Simulation summary

Sn4GeSe10 [P-3m1], In substituting for Sn (site 2 of 2), 1 in 12 / r²SCAN+D3(BJ) / cell parameter a 3.777 Å / c 30.98 Å / ⟨d_NN⟩ (dopant site, 6-fold coordination) 2.738 Å / lattice volume change on a per-atom basis -0.311 %
NbSn3S8 [P3m1], Sb substituting for S (site 3 of 8), 1 in 24 / r²SCAN+D3(BJ) / cell parameter a 3.604 Å / c 24.15 Å / ⟨d_NN⟩ (dopant site, 3-fold coordination) 2.872 Å / lattice volume change on a per-atom basis 1.853 %
Pd5YSi [P4/mmm], Cu substitutional on Pd (Cu_Pd) (12-fold site), 1 in 20 / r2SCAN / cell parameter a 4.022 Å / c 7.030 Å / ⟨d_NN⟩ (dopant site, 12-fold coordination) 2.876 Å / lattice volume change on a per-atom basis -0.387 %
InZr3Hf3 [P63/m], Pb substitutional on In (Pb_In), 1 in 4 / r2SCAN / cell parameter a 8.445 Å / c 5.136 Å / ⟨d_NN⟩ (dopant site, 12-fold coordination) 3.176 Å / lattice volume change on a per-atom basis 0.299 %